DFT results

1. Gd3Pd3CdSn2 [Amm2]: DFT-r2SCAN calculated bandgap 0.00 eV
2. RbLiRuF6 [P312], (11-20) surface, 7.9 Å film: DFT-r2SCAN E_surf 0.76 J/m²